Computed values

With r²SCAN, we obtain for ThPtGa (P-62m) a resistivity ρa at T = 300 K of 55 μΩ·cm and an electrical resistivity along the c axis at 300 K of 32 μΩ·cm.